| compound | system | theory | result |
|---|---|---|---|
| polar orthorhombic (Pca21) Hf0.5Zr0.5O2 with Ti on 6.25% of the cation sites | (001) film at -3% biaxial strain, one quasi-random Hf15Zr15Ti2O64 cell, lowest unconstrained path found for polarization reversal in 32 formula units | r2SCAN+rVV10 | volume per cation at the transition state 31.93 Å3; calculated E$_{gap}$ (at the transition state) 3.47 eV |
| gaseous Mn(O2CH)⁺ | sextet, cation of: (formato)manganese | ωB97X-D3(BJ) | centre-to-ligand Mn–O distance 2.002 Å; O–Mn–O valence angle 66 ° |